Computed values

ReWO6 in P4/mmm; GGA-PBEsol; D_calc: 7.123 g/cc; mean nearest-neighbor separation: 1.884 Å; lattice parameter along the a axis: 5.357 Å; c-axis lattice parameter: 3.786 Å; average distance from the Re site to its 6 nearest neighbors: 1.883 Å
CrCsP2Se7 in C2, +1% uniaxial strain parallel to [100]; GGA-PBEsol; net magnetization: 0.3 μB/atom
ZnCo2O3 in C2/m, moments aligned ferromagnetically; vdW-DF-cx; heat of formation: -1.1 eV per atom
K2SeCl3I3 in R3m, under 2 GPa; HSE06@PBE; computed band gap E_g: 1.7 eV
nickel hexathiohypodiphosphate in C2/m; rVV10; volume: 19 A^3/atom
Nb2HfPb3O9 in Cmmm; GGA-PBE; electronic density of states near the Fermi level (within about 0.4 eV): 0.301 states/eV per atom
Ge2SbGaTe5 in P3m1; revPBE; electronic density of states near the Fermi level (within about 0.2 eV): 0.259 states/eV per atom
zincblende aluminum monophosphide in F-43m, under 6 GPa; RPBE+D3; computed band gap E_g: 1.5 eV; vs experimental value: AlP (zinc blende, F-43m) at ambient pressure: band gap 2.43 eV (298 K)